Calculated properties

| Compound | Symmetry | System | Method | Remark | N(E) within ~0.4 eV of EF [states/eV per atom] |
|---|---|---|---|---|---|
| Sc₄GeN₃ | #194 | Sn dopant on a Ge site, substitution level 1/6 | r²SCAN+SOC | - | 0.188 |
| NbWMo₂Se₈ | #44 | neutral vacancy on the Se sublattice (site 1 of 4), calculated in a cell of 24 atoms | rVV10 | doubtful: the average over energy may be far from the value at the Fermi level itself, and can even change the other way | 0.181 |
| Au₄Al | #87 | neutral H at an interstitial site, calculated in a cell of 25 atoms | PBEsol | - | 0.265 |
| Sb2AsTe2 | C2/m | - | HSE06+D3(BJ) | - | 0.138 |